LDA gives Pb4SnSTe4 (space group I4/mmm) (uniaxially strained by -0.8% along [001]) an energy relative to the unstrained cell of 0.888 meV/atom and a uniaxial stress, positive in tension of -1.173 GPa.
PBEsol predicts that Co3NiAl6 (space group Amm2) (with the lattice vectors of Ru3NiAl6) has a magnetic moment of 0.12 μB/atom.
r2SCAN gives NbCu7 (space group Fm-3m) a magnetic moment of 0.23 μB/atom.
rev-vdW-DF2 gives TaPt2Se3Te3 (space group P3m1) (with the lattice vectors of VPt2Se3Te3) a theoretical band gap of 0.00 eV.